Task: estimate the r²SCAN result for PdSnS (Pca21) (remark: doubtful: the gap is so narrow that the bands may be inverted).
Answer: hole mass (harmonic mean over directions) 0.418 m_e

Q: What does MVS give for AgBC4N2P2 (#35)?
A: The hole mass (harmonic mean over directions) is 1.704 m_e.

Task: estimate the GGA-PBEsol result for AuCuGa2O4 (#187) (remark: doubtful: the gap is so narrow that the bands may be inverted).
Answer: hole mass (harmonic mean over directions) 0.408 m_e

Task: estimate the GGA-PBEsol result for Ag2CaS4Sn (#121) (remark: doubtful).
Answer: hole mass (harmonic mean over directions) 0.712 m_e

Task: estimate the M06-SX result for BeCl4Cu2 (#121).
Answer: hole mass (harmonic mean over directions) 1.649 m_e

Q: What does rev-vdW-DF2 give for a 2D sheet of Pt2S3Se (#12) (2 ML)?
A: The hole mass (harmonic mean over directions) is 0.835 m_e.

Task: estimate the r2SCAN+D3(BJ)-ATM result for Al4InP5 (#82).
Answer: hole mass (harmonic mean over directions) 0.345 m_e

Q: What does HSE give for AsB2Ga4N4P (#8) (remark: doubtful)?
A: The hole mass (harmonic mean over directions) is 0.326 m_e.

Q: What does GGA-PBEsol give for ClI5NbRb (#1) (remark: doubtful)?
A: The hole mass (harmonic mean over directions) is 0.612 m_e.

Task: estimate the LDA result for CaCu4MgSe6Si2Te2 (#8).
Answer: hole mass (harmonic mean over directions) 0.513 m_e

Q: What does LDA give for Br4ClCs2GeI (#107)?
A: The hole mass (harmonic mean over directions) is 0.842 m_e.

Task: estimate the AM05 result for La2O2Pd (#139).
Answer: hole mass (harmonic mean over directions) 0.161 m_e

Task: estimate the HSE12s result for AuRbS2 (#127) (remark: doubtful).
Answer: hole mass (harmonic mean over directions) 1.028 m_e

Task: estimate the GGA-PBEsol result for Zn5CdS2SeTe3 (Cm).
Answer: hole mass (harmonic mean over directions) 0.206 m_e and energy of mixing from Cd6S2SeTe3 and Zn6S2SeTe3 in the Cm structure -5.409 meV/atom

Task: estimate the LDA result for BaO3 (#41).
Answer: hole mass (harmonic mean over directions) 2.091 m_e

Q: What does r2SCAN+D3(BJ) give for a 2D sheet of Br6SnZr (#12) (layer number N = 1)?
A: The hole mass (harmonic mean over directions) is 0.289 m_e.